Simulation summary

When orthorhombic Cu2TeS (Cmc2_1) is calculated with r2SCAN, the E_f is -0.07 eV atom⁻¹.
When monoclinic Hf2TeSe (Pc) is calculated with optB88-vdW (remark: doubtful: it includes the strain energy of another functional's geometry), the E_f is -0.84 eV atom⁻¹.
When rhombohedral PbIn2S2Te2 (R3m) is calculated with optB88-vdW, the E_f is -0.46 eV atom⁻¹.
We ran PBEsol on K3BrI2 (P-3m1) and found that its E_f is -1.69 eV atom⁻¹.
We ran PBEsol on monoclinic PTeSe (C2/m) and found that its E_f is 0.06 eV atom⁻¹.
When KCaI2Br (P1) is calculated with PET-OMat-S (machine-learned potential), the E_f is -1.82 eV atom⁻¹.
We ran PBEsol on SrCaAuBi (F-43m) and found that its E_f is -0.83 eV atom⁻¹.
We ran HSE06 on cubic MgTaRu2 (Fm-3m) (remark: doubtful: it includes the strain energy of another functional's geometry) and found that its E_f is -0.51 eV atom⁻¹.
When rhombohedral Ba2SrCaBi2Br2 (R3m) is calculated with PBEsol, the E_f is -1.48 eV atom⁻¹.
When tetragonal Pd4Mg3Al (I4/mmm) is calculated with PBEsol, the E_f is -0.77 eV atom⁻¹.
We ran PBEsol on CsNaCl2 (P4/nmm) and found that its E_f is -1.89 eV atom⁻¹.
When trigonal Au5Cu (P-3m1) is calculated with HSE06, the E_f is -0.02 eV atom⁻¹.
When hexagonal K4Na2PSb (P-6m2) is calculated with RPA@r2SCAN, the E_f is -0.47 eV atom⁻¹.
We ran r2SCAN on orthorhombic PtPdAgMg (Pmmm) and found that its E_f is -0.46 eV atom⁻¹.
When hexagonal FeSi (P6/mmm) is calculated with PBEsol, the E_f is -0.41 eV atom⁻¹. Measurements on FeSi (P213) find a formation enthalpy of -76.9 kJ/mol (298 K).
When monoclinic ZnCd4SSeTe3 (Cm) is calculated with PBEsol, the E_f is -0.45 eV atom⁻¹.
When tetragonal AgCuSc2S4 (I-42m) is calculated with HSE06, the E_f is -1.33 eV atom⁻¹.
When cubic Ba2AlSbO6 (Fm-3m) is calculated with PBEsol, the E_f is -2.55 eV atom⁻¹.
When trigonal In2GaSb3 (P3m1) is calculated with vdW-DF-cx (remark: doubtful: it includes the strain energy of another functional's geometry), the E_f is -0.04 eV atom⁻¹.
We ran HSE06 on B1 BeTe (remark: doubtful: it includes the strain energy of another functional's geometry) and found that its E_f is 0.09 eV atom⁻¹.
When rhombohedral ScAs3Se2Te4 (R3m) is calculated with r2SCAN+rVV10, the E_f is -0.43 eV atom⁻¹.
We ran HSE06 on tetragonal CuRh3 (I4/mmm) and found that its E_f is 0.02 eV atom⁻¹.
We ran PET-OMat-S (machine-learned potential) on Lu2RhNi (P4/mmm) and found that its E_f is -0.73 eV atom⁻¹.
When triclinic GaPSSe3 (P1) is calculated with vdW-DF3-opt1, the E_f is -0.31 eV atom⁻¹.
We ran r2SCAN on tetragonal CaPdGa2Pb (I4mm) and found that its E_f is -0.51 eV atom⁻¹.
When rhombohedral V3N2 (R-3c) is calculated with LDA, the E_f is -1.37 eV atom⁻¹.
We ran PBEsol on rhombohedral ZrInSeS (R3m) and found that its E_f is -1.09 eV atom⁻¹.
When tetragonal Y2HfN3 (I4/mmm) is calculated with revTPSS, the E_f is -1.83 eV atom⁻¹.
We ran PBEsol on Ta2NbIr (P4/mmm) and found that its E_f is -0.37 eV atom⁻¹.
We ran PBEsol on hexagonal CaZnOS (P6_3mc) and found that its E_f is -1.92 eV atom⁻¹.
When triclinic KScIn2I5Cl (P1) is calculated with LDA (remark: doubtful: it includes the strain energy of another functional's geometry), the E_f is -1.28 eV atom⁻¹.
When tetragonal Ag4Al (I4/m) is calculated with PET-OMAD-S (machine-learned potential), the E_f is -0.06 eV atom⁻¹.